Calculated properties

1. orthorhombic PbRuO₃Te (Amm2): PBEsol crystallographic density Dx 8.037 g/cm³, average nearest-neighbor distance 2.131 Å, cell parameter a 3.106 Å, b lattice parameter 6.453 Å, lattice parameter c 9.974 Å, ⟨dNN⟩ (Te site, 2-fold coordination) 2.881 Å
2. tetragonal VTaO₄ (P4̄m2): PBEsol crystallographic density Dx 8.334 g/cm³, average nearest-neighbor distance 1.991 Å, cell parameter a 3.431 Å, lattice parameter c 5.007 Å, ⟨dNN⟩ (V site, 4-fold coordination) 2.007 Å
3. trigonal LiGaS₂ (lithium thiogallate) (P3m1): PBEsol crystallographic density Dx 2.916 g/cm³, cell parameter a 3.793 Å, lattice parameter c 6.436 Å [measured: LiGaS2 (Pna21): density = 2.94 g/cm³ (calculated X-ray density)]
4. orthorhombic ordered GaSe₀.₅S₀.₅ (Pmn2₁): PBEsol crystallographic density Dx 4.399 g/cm³, average nearest-neighbor distance 2.385 Å, cell parameter a 3.720 Å, b lattice parameter 9.352 Å, lattice parameter c 5.436 Å, ⟨dNN⟩ (Ga site, 4-fold coordination) 2.405 Å